DFT results

Ta5Mo4Ni (space group P4/mmm) was studied in DFT (r2SCAN), where its ΔE_f equals -0.18 eV per atom.